{"formula": "Ta₂NbMoSe₈", "sg": "Imm2, No. 44", "case": "bromine incorporated on the selenium sublattice (site 4 of 4), 1 of 16 replaced", "xc": "HSE06+D3(BJ)", "remark": "doubtful: the cells may differ in a second way, such as a distortion that only some of them made, so their differences needn't come from the stated change", "electronic DOS in a window of about ±0.4 eV centered on the Fermi energy [states/eV per atom]": 0.349}
{"formula": "Pt₃In₂", "sg": "P6₃/mmc, No. 194", "case": "bismuth incorporated on the indium sublattice (site 3 of 3), 1 of 16 replaced", "xc": "r2SCAN", "electronic DOS in a window of about ±0.4 eV centered on the Fermi energy [states/eV per atom]": 0.237}
{"formula": "Zr₆B₂CS₃", "sg": "P1̄, No. 2", "case": "neutral interstitial hydrogen atom, cell size N_atoms = 36", "xc": "r2SCAN", "electronic DOS in a window of about ±0.4 eV centered on the Fermi energy [states/eV per atom]": 0.306}
{"formula": "MoSi₃C₄", "sg": "P1, No. 1", "case": "neutral carbon vacancy defect (site 1 of 4), cell size N_atoms = 32", "xc": "r2SCAN", "remark": "doubtful: the cells may differ in a second way, such as a distortion that only some of them made, so their differences needn't come from the stated change", "electronic DOS in a window of about ±0.4 eV centered on the Fermi energy [states/eV per atom]": 0.176}
{"formula": "B19 VPt", "sg": "Pmma, No. 51", "xc": "r2SCAN", "electronic DOS in a window of about ±0.4 eV centered on the Fermi energy [states/eV per atom]": 0.978}
{"formula": "Cr₂AgSe₄", "sg": "I4₁/amd, No. 141", "case": "palladium incorporated on the silver sublattice, 1 of 4 replaced", "xc": "OFR2", "electronic DOS in a window of about ±0.4 eV centered on the Fermi energy [states/eV per atom]": 0.401, "spin polarisation near the Fermi level [%]": 44.39, "total spin magnetic moment of the cell [μB]": 20.88, "max. atomic spin moment ms [μB]": 2.909}
{"formula": "CaZn₄Si₃", "sg": "P4/mmm, No. 123", "case": "neutral silicon vacancy defect (8-fold site), cell size N_atoms = 32", "xc": "PBEsol", "electronic DOS in a window of about ±0.4 eV centered on the Fermi energy [states/eV per atom]": 0.231}
{"formula": "HfMn₂Pt₉", "sg": "P4/mmm, No. 123", "case": "neutral platinum vacancy defect (site 2 of 4), cell size N_atoms = 24", "xc": "BLYP", "electronic DOS in a window of about ±0.4 eV centered on the Fermi energy [states/eV per atom]": 0.684, "spin polarisation near the Fermi level [%]": 26.30, "total spin magnetic moment of the cell [μB]": 16.56, "max. atomic spin moment ms [μB]": 3.790}
{"formula": "HfGa₇", "sg": "Fm3̄m, No. 225", "case": "silicon incorporated on the gallium sublattice (next to 12 Ga), 1 of 28 replaced", "xc": "HSE06", "electronic DOS in a window of about ±0.4 eV centered on the Fermi energy [states/eV per atom]": 0.380}
{"formula": "YScCu", "sg": "P4/nmm, No. 129", "case": "neutral yttrium on the scandium site, cell size N_atoms = 24", "xc": "HSE12s", "electronic DOS in a window of about ±0.4 eV centered on the Fermi energy [states/eV per atom]": 0.906}
{"formula": "FePt₂Ni₅", "sg": "Cmmm, No. 65", "case": "neutral iron vacancy defect, cell size N_atoms = 32", "xc": "r2SCAN", "electronic DOS in a window of about ±0.4 eV centered on the Fermi energy [states/eV per atom]": 0.946, "spin polarisation near the Fermi level [%]": -65.30, "total spin magnetic moment of the cell [μB]": 28.12, "max. atomic spin moment ms [μB]": 3.243}
{"formula": "Ca₃Cu₇Zn₂", "sg": "C2/m, No. 12", "case": "neutral copper vacancy defect (7-fold site), cell size N_atoms = 36", "xc": "HISS", "electronic DOS in a window of about ±0.4 eV centered on the Fermi energy [states/eV per atom]": 0.355}
{"formula": "Co₁₂HfTiSi₈", "sg": "P6̄m2, No. 187", "xc": "r2SCAN", "electronic DOS in a window of about ±0.4 eV centered on the Fermi energy [states/eV per atom]": 0.632, "mixing energy relative to Co₆TiSi₄ and Co₆HfSi₄ in the P6̄m2 structure [meV atom⁻¹]": 0.248}
{"formula": "Sc₃C₂", "sg": "R3̄c, No. 167", "case": "hafnium incorporated on the scandium sublattice, 1 of 18 replaced", "xc": "optB88-vdW", "remark": "doubtful: the cells may differ in a second way, such as a distortion that only some of them made, so their differences needn't come from the stated change", "electronic DOS in a window of about ±0.4 eV centered on the Fermi energy [states/eV per atom]": 0.638}
{"formula": "Ag3Pd3Cd2", "sg": "Fmmm", "xc": "HSE06", "electronic DOS in a window of about ±0.4 eV centered on the Fermi energy [states/eV per atom]": 0.190}
{"formula": "V3W", "sg": "Fm-3m", "xc": "r²SCAN+SOC", "electronic DOS in a window of about ±0.4 eV centered on the Fermi energy [states/eV per atom]": 1.327}